| formula | case | functional | remark | log10[uptake rate on W(110) / uptake rate on Si3N4] at 150 °C | log10[uptake rate on W(110) / uptake rate on Si3N4] at 250 °C | log10[uptake rate on W(110) / uptake rate on Si3N4] at 350 °C |
|---|---|---|---|---|---|---|
| bare W(110) versus amorphous Si3N4 with 4.3 NH2 and 4.3 NH per nm² | initial uptake of (cyclopentadienyl)trimethoxohafnium after the inhibitor (dimethylamino)trimethylsilane (100 Pa; a full layer wherever it stays), precursor at 10 Pa | transition-state theory on optB88-vdW//r2SCAN+rVV10 (no better than guessing on published processes) | r2SCAN+rVV10 missed its lab check on sticking probabilities; first steps on ideal surfaces, not a film's selectivity; one patch of a glass that a learned potential made; the slab has a lower form; this approach missed its lab check on selectivity; uptake on W(110) is rough | -8.4 | -7.8 | -7.0 |